Calculations on WRuO4 in Cmmm with AM05 yield a DOS near E_F (about ±0.2 eV) of 0.495 states/eV per atom.
Calculations on a (112̄0) slab of trigonal BaSi₂ (4.0 Å thin film) with DFT (LDA) yield a DOS near E_F (about ±0.2 eV) of 0.441 states/eV per atom.